When the gas-phase dissociation Sn(NMe2)4⁺ → Sn(NMe2)3 + NMe2⁺ is calculated with ωB97M-V//ωB97X-D3(BJ) (remark: not checked against measurements; a ground state's spin is unsure; the ion is taken intact, though it has a lower isomer), the fragmentation energy at 0 K is 4.18 eV.
When the gas-phase dissociation AsCl2(NEtMe)⁺ → AsCl(NEtMe)⁺ + Cl is calculated with ωB97M-V//ωB97X-D3(BJ) (remark: not checked against measurements; the ion is at best metastable), the fragmentation energy at 0 K is 1.74 eV.
We ran ωB97M-V//ωB97X-D3(BJ) on the gas-phase dissociation RuCl2(CO)3⁺ → RuCl(CO)3 + Cl⁺ (remark: not checked against measurements) and found that its fragmentation energy at 0 K is 6.59 eV.
When the removal of one neutral iodine atom from a free, rearranged NiOI⁺ ion to leave NiO⁺ is calculated with ωB97M-V//ωB97X-D3(BJ) (remark: not checked against measurements; spin-contaminated; lacks the spin-orbit correction), the fragmentation energy at 0 K is 2.29 eV.
We ran ωB97M-V//ωB97X-D3(BJ) on the TeCl₂⁻ + O dissociation channel of isolated TeOCl₂⁻ (remark: not checked against measurements) and found that its fragmentation energy at 0 K is 3.62 eV.
We ran ωB97M-V//ωB97X-D3(BJ) on the gas-phase dissociation Nb(NtBu)H2⁺ (rearranged) → Nb(NtBu)H + H⁺ (remark: not checked against measurements; a ground state's spin is unsure) and found that its fragmentation energy at 0 K is 9.60 eV.
We ran ωB97M-V//ωB97X-D3(BJ) on the gas-phase dissociation SnMe2(iPr)⁻ → SnMe2 + iPr⁻ (remark: not checked against measurements) and found that its fragmentation energy at 0 K is 3.26 eV.
When the gas-phase dissociation (SiMeCl2)2⁻ → CH3SiCl2SiCl2⁻ + CH3 (parent molecule: 1,1,2,2-tetrachloro-1,2-dimethyldisilane) is calculated with ωB97M-V//ωB97X-D3(BJ) (remark: not checked against measurements), the fragmentation energy at 0 K is 1.45 eV.
When the gas-phase dissociation AlMe(OH)2⁻ → Al(OH)2 + CH3⁻ is calculated with ωB97M-V//ωB97X-D3(BJ) (remark: not checked against measurements; the ion is at best metastable), the fragmentation energy at 0 K is 3.46 eV.
We ran ωB97M-V//ωB97X-D3(BJ) on the reaction MnBr(CO)⁺(g) → Mn(CO)(g) + Br⁺(g) (remark: not checked against measurements; a ligand is only loosely held, with no true bond) and found that its fragmentation energy at 0 K is 7.88 eV.
We ran ωB97M-V//ωB97X-D3(BJ) on removal of a neutral NCO fragment from SiF(NCO)⁺ in vacuum to leave SiF⁺ (remark: not checked against measurements) and found that its fragmentation energy at 0 K is 2.31 eV.
We ran ωB97M-V//ωB97X-D3(BJ) on the AsI⁻ + O dissociation channel of isolated AsOI⁻ (remark: not checked against measurements) and found that its fragmentation energy at 0 K is 5.38 eV.
We ran ωB97M-V//ωB97X-D3(BJ) on the gas-phase dissociation Ni(CNMe)⁻ → Ni + CNMe⁻ (as loosely held pieces) (CNMe: methyl isocyanide) (remark: not checked against measurements; unsure, as CCSD(T) disagrees; the double hybrid and the other functionals disagree; spin-contaminated) and found that its fragmentation energy at 0 K is 1.51 eV.
We ran ωB97M-V//ωB97X-D3(BJ) on the dissociation of gaseous Ru(CO)₂(PF₃)⁻ into Ru(CO)(PF₃)⁻ and CO (remark: not checked against measurements) and found that its fragmentation energy at 0 K is 1.89 eV.
We ran ωB97M-V//ωB97X-D3(BJ) on the gas-phase dissociation SiH2(tBu)⁻ → SiH2⁻ + tBu (remark: not checked against measurements) and found that its fragmentation energy at 0 K is 2.64 eV.
We ran ωB97M-V//ωB97X-D3(BJ) on the gas-phase dissociation SiH2ClBr⁺ → SiHClBr + H⁺ (remark: not checked against measurements) and found that its fragmentation energy at 0 K is 6.66 eV.
We ran ωB97M-V//ωB97X-D3(BJ) on O₂CH⁻ loss from Mn(O₂CH)₂⁻ to form Mn(O₂CH) in the gas phase (remark: not checked against measurements; a ground state's spin is unsure) and found that its fragmentation energy at 0 K is 1.98 eV.
When the gas-phase dissociation ZnMeBr⁻ → ZnMe⁻ + Br is calculated with ωB97M-V//ωB97X-D3(BJ) (remark: not checked against measurements), the fragmentation energy at 0 K is 3.51 eV.
When the gas-phase dissociation Rh(O2CH)⁻ → Rh⁻ + O2CH is calculated with ωB97M-V//ωB97X-D3(BJ) (remark: not checked against measurements; a ground state's spin is unsure; an atom's spin-orbit lowering may be too small), the fragmentation energy at 0 K is 3.86 eV.
When the gas-phase dissociation Zr(MeCp)Me(OMe)⁻ → Zr(MeCp)(OMe)⁻ + CH3 is calculated with ωB97M-V//ωB97X-D3(BJ) (remark: not checked against measurements; a ground state's spin is unsure), the fragmentation energy at 0 K is 2.84 eV.
When the gas-phase dissociation TaF5(OMe2)⁺ (in loosely held pieces) → TaF5 + Me2O⁺ is calculated with ωB97M-V//ωB97X-D3(BJ) (remark: not checked against measurements), the fragmentation energy at 0 K is 0.33 eV.
We ran ωB97M-V//ωB97X-D3(BJ) on the gas-phase dissociation SnF4⁻ → SnF3⁻ + F (remark: not checked against measurements) and found that its fragmentation energy at 0 K is 2.85 eV.
When the gas-phase dissociation ZrCpH2⁺ → ZrH2 + Cp⁺ is calculated with ωB97M-V//ωB97X-D3(BJ) (remark: not checked against measurements), the fragmentation energy at 0 K is 6.73 eV.
When the gas-phase dissociation CF2⁺ → CF⁺ + F is calculated with ωB97M-V//ωB97X-D3(BJ) (remark: not checked against measurements), the fragmentation energy at 0 K is 3.07 eV.
We ran ωB97M-V//ωB97X-D3(BJ) on the gas-phase dissociation Sb(CF3)3⁺ → Sb(CF3)2 + CF3⁺ (remark: not checked against measurements) and found that its fragmentation energy at 0 K is 1.21 eV.
We ran ωB97M-V//ωB97X-D3(BJ) on removal of a neutral NH₂ fragment from Mo(NH₂)₂⁺ in vacuum to leave Mo(NH₂)⁺ (remark: not checked against measurements) and found that its fragmentation energy at 0 K is 3.51 eV.
We ran ωB97M-V//ωB97X-D3(BJ) on the gas-phase dissociation GaMe2(NH2)⁻ → GaMe(NH2) + CH3⁻ (remark: not checked against measurements; the ion is at best metastable) and found that its fragmentation energy at 0 K is 2.89 eV.
When the gas-phase dissociation GeMe3(O2CH)⁺ → GeMe2(O2CH)⁺ + CH3 is calculated with ωB97M-V//ωB97X-D3(BJ) (remark: not checked against measurements), the fragmentation energy at 0 K is 0.37 eV.
We ran ωB97M-V//ωB97X-D3(BJ) on the gas-phase dissociation CClI2⁺ → CI2 + Cl⁺ (remark: not checked against measurements) and found that its fragmentation energy at 0 K is 8.52 eV.
We ran ωB97M-V//ωB97X-D3(BJ) on the PtO₂⁻ + O dissociation channel of isolated PtO₃⁻ (remark: not checked against measurements) and found that its fragmentation energy at 0 K is 2.63 eV.
When SH⁻ loss from AsH₂(SH)⁻ to form AsH₂ in the gas phase is calculated with ωB97M-V//ωB97X-D3(BJ) (remark: not checked against measurements), the fragmentation energy at 0 K is 0.57 eV.
We ran ωB97M-V//ωB97X-D3(BJ) on the gas-phase dissociation SnCl3(NEtMe)⁺ → SnCl2(NEtMe)⁺ + Cl (remark: not checked against measurements; the ion is at best metastable) and found that its fragmentation energy at 0 K is 3.02 eV.